Q: What does HSE06 give for cubic Rb<sub>3</sub>ZnCl<sub>5</sub> (Fm-3m, #225)?
A: The calculated min. direct gap is 5.36 eV.

Q: What does r2SCAN+U+rVV10 give for orthorhombic CoCrI<sub>4</sub> (P2<sub>1</sub>2<sub>1</sub>2, #18)?
A: The crystal density is 5.31 g/cm3.

Task: estimate the r2SCAN+rVV10 result for tetragonal AgAl<sub>3</sub>Te<sub>5</sub> (P-4, #81).
Answer: cell volume per atom 30.7 Å^3/atom

Q: What does r²SCAN give for LiBC3 (Pmma)?
A: The crystal density is 2.07 g/cm3, the ΔE vs. competing phases is 44 meV/atom, the E<sub>coh</sub> per atom is 6.35 eV atom⁻¹ and the density of states at the Fermi level is 0.031 per eV per atom.

Q: What does PBE give for tetragonal ErIrSi<sub>3</sub> (I4mm, #107)?
A: The cell volume per atom is 17.1 Å^3/atom.

Task: estimate the r2SCAN+rVV10 result for orthorhombic Tl<sub>2</sub>SiAs<sub>2</sub> (Ibam, #72).
Answer: ΔE<sub>f</sub> -0.01 eV atom⁻¹

Q: What does r²SCAN give for Fe3Ni (P4/mmm)?
A: The total magnetic moment per atom is 2.32 μB per atom.

Q: What does G0W0 from r2SCAN give for orthorhombic K<sub>2</sub>PtS<sub>2</sub> (Immm, #71) (start: r²SCAN)?
A: The G0W0-corrected r2SCAN minimum direct band gap is 3.44 eV and the difference between the direct and fundamental band gaps (G0W0 from r2SCAN) is 0.65 eV.